Simulation summary

crystal, symmetry, method, mean Bader charge (Ag) [e], mean Bader charge (S) [e], mean Bader charge (I) [e]
Ag3SI, R3, r²SCAN, 0.38, -0.75, -0.40